r²SCAN run on Pb3CdS4 in I4/mmm finished: calculated band gap = 0.00 eV
TASK run on In2Al5P6As in R3m finished: calculated band gap = 2.12 eV
GGA-PBEsol run on MnP-type ZrTe in Pnma, +1.5% shear strain between [010] and [001] finished: calculated band gap = 0.00 eV
HSE run on TiMo4In in F-43m, using the TiFe4In cell parameters finished: calculated band gap = 0.00 eV
DD-RSH-CAM run on carbon dioxide in Pa-3, at a pressure of 4 GPa finished: calculated band gap = 12.42 eV
AM05 run on Y2W in I4/mmm, at a pressure of 4 GPa (remark: doubtful: it relaxed to a cell whose proportions differ from the given one's by over 8%) finished: calculated band gap = 0.00 eV
AM05 run on TiW3C2N2 in P3m1 finished: calculated band gap = 0.00 eV
r2SCAN+rVV10 run on VSn2TaO8 in Immm finished: calculated band gap = 0.35 eV
PBEsol+SOC run on MoFeIrGe in F-43m (remark: not the ground state) finished: calculated band gap = 0.00 eV
HSE run on TaIr3 in I4/mmm finished: calculated band gap = 0.00 eV
PBEsol+D3(BJ) run on ZnHg3S2Se2 in Fmm2 finished: calculated band gap = 0.00 eV
GW (G0W0 from PBE) run on Ge3Cl8 in F-43c finished: calculated band gap = 5.95 eV
GLLB-SC run on Rb2InGaAs2O in Cm, at 4 GPa finished: calculated band gap = 2.07 eV
HSE run on CdTl4P4Se in R3m, +3.6% strain along [1-100], no Poisson relaxation finished: calculated band gap = 0.00 eV
TASK run on PbGe4SiN8 in I-4 finished: calculated band gap = 2.16 eV
BEEF-vdW run on CrCo5Cu2 in I4/mmm (remark: doubtful) finished: calculated band gap = 0.00 eV
GW (G0W0 from HSE06) run on Al2TeSe, two-dimensional structure finished: calculated band gap = 3.35 eV
HSE run on Nb2Co4Pt3 in P-3m1 finished: calculated band gap = 0.00 eV
HISS run on Pb3Nb2TiO9 in P-3m1 finished: calculated band gap = 0.00 eV
RS-DDH run on C2H9N4O4P in Cc finished: calculated band gap = 8.63 eV
HSE run on Fe2Ga2O5 in P-3m1 finished: calculated band gap = 0.00 eV
rev-vdW-DF2 run on HgP2 in P63/mmc, (0001) biaxial strain, ε = +1% finished: calculated band gap = 0.32 eV
HSE run on PbSiP2 in I-42d finished: calculated band gap = 0.32 eV
TASK run on Au4Hf2Se5S in Pm finished: calculated band gap = 0.33 eV
optB88-vdW run on LiHfRhPb in F-43m finished: calculated band gap = 1.12 eV
r²SCAN run on MnP-type nickel germanide, (001) plane strained biaxially by +2%, remaining dimensions unchanged finished: calculated band gap = 0.00 eV
rev-vdW-DF2 run on AuTlCl4 in C2/m finished: calculated band gap = 1.27 eV
HSE run on Zn2Sn2AsP2Sb in P1 finished: calculated band gap = 0.87 eV
DFT-LDA run on neon in P63/mmc, at a pressure of 8 GPa finished: calculated band gap = 13.08 eV; vs experiment: Ne (solid, Fm-3m) at ambient pressure: band gap = 21.42 eV (Wannier exciton series limit, exciton absorption spectra)
rev-vdW-DF2 run on Ti3VSe8 in P-3m1 finished: calculated band gap = 0.00 eV
r2SCAN+D3(BJ) run on lithium hydrogen selenide in P-1, using the InHSe cell parameters finished: calculated band gap = 1.83 eV
HSE run on CoPt2Ni9 in P-3m1, (0001) plane strained biaxially by +1%, remaining dimensions unchanged finished: calculated band gap = 0.00 eV